aqueous [La(SO4)(H2O)7]⁺, capped square antiprismatic, singlet, ligand bound by 2 sulfuryl O; ligand, in any protonation state: sulfate | ωB97M-V/SMD//B3LYP-D4 with no outer waters | lowest Wiberg bond order from La to the ligand's sulfuryl O 0.29 | highest Wiberg bond order from La to the ligand's sulfuryl O 0.31 | smallest La–O(water) Wiberg bond index (WBI) 0.24 | largest La–water Wiberg bond order 0.25